Simulation summary

Within GGA-PBE, the (110) tin disulfide surface [Pa3̄, cubic] (6.8 Å film) is found to have a surface energy σ of -0.08 J/m2.

The (110) surface of Mg2ZnPd [Fm-3m] (4.6 Å film) was studied in r²SCAN (remark: doubtful: it includes the strain energy of another functional's geometry), where its surface energy σ equals 0.97 J/m2.